Y2MgIrO6 (P21/c) by r2SCAN meta-GGA → elastic constant (C46) -3.7 GPa
CH8BLiN2O (C2/c) by HSE06 hybrid DFT → computed least direct gap 7.20 eV, computed band gap with spin-orbit coupling 7.13 eV
Sr2ZnSn3 (P63/mmc) by r2SCAN meta-GGA → states at the Fermi level 0.073 per eV per atom
MnAlF5 (Immm) by r2SCAN+U → mean spins with what they induce (Mn) 5 μB
Na2Sc2ZrSe6 (C2/m) by r2SCAN+rVV10 shifted to the HSE06 gap → computed onset above band gap 0.81 eV, onset of direct absorption at 10 per μm 2.63 eV, direct absorption at 589 nm 0.00 per μm, efficiency of an ideal solar cell 0.5 μm thick by direct absorption 7.2 %
Ca2Pd4SnSi3 (P-4m2) by r2SCAN meta-GGA → states at the Fermi level 0.42 per eV per atom
Ca2NiNb2O8 (C2/c) by HSE06 hybrid DFT → computed least direct gap 4.74 eV
Ni3AuN (Pm-3m) by r2SCAN meta-GGA → interband ε2 (0.5 eV) 56, interband ε2 (0.75 eV) 37, interband ε2 (1 eV) 35, interband ε2 (1.25 eV) 19, interband ε2 (1.5 eV) 13, interband ε2 (2 eV) 9.3